Computed values

tetragonal Al3 Ga1 Sr1 in No. 107 by r²SCAN → absolute value of eQV_zz/h at the gallium nucleus 3.44 MHz, highest pure quadrupole resonance frequency of gallium 1.72 MHz